DFT results

Compound & Symmetry & Case & Functional & Remark & Formation energy relative to that of Sn's most stable site (extreme Ni-rich limit, where a native defect costs no energy) [eV] & Formation energy relative to that of Sn's most stable site (extreme Al-rich limit, where a native defect costs no energy) [eV] & Formation energy relative to that of Sn's most stable site (chemical potentials midway between their two extremes) [eV] \\
\hline
nickel monoaluminide & #221 & point defect Sn_Ni & DFT (PBEsol) & not checked against measurements; may not be converged with the cell's size & 3.04 & 1.05 & 2.05 \\